Simulation summary

The (001) face of Co₃Ga₄Li [Pmmm] was studied in r2SCAN, where its work function φ equals 3.30 eV. The (110) face of As₂MoTi [Pmc2₁] was studied in r2SCAN, where its work function φ equals 4.77 eV. Within r2SCAN, the (100) face of BiRhSr [P2₁/c] is found to have a work function φ of 2.86 eV. Within r2SCAN, the (001) face of gamma-CuTi-type AgTi is found to have a work function φ of 3.62 eV. Within r2SCAN, the (311) face of GeSiZr₃ [Cmmm] is found to have a work function φ of 3.69 eV. The (101̄0) face of C₃GaNb₄ [P6₃/mmc] was studied in r2SCAN, where its work function φ equals 3.82 eV. Within r2SCAN, the (110) face of AlFeSi [I4mm] is found to have a work function φ of 4.32 eV. Within r2SCAN, the (101) face of B₃C₂La₂ [Cmmm] is found to have a work function φ of 2.51 eV.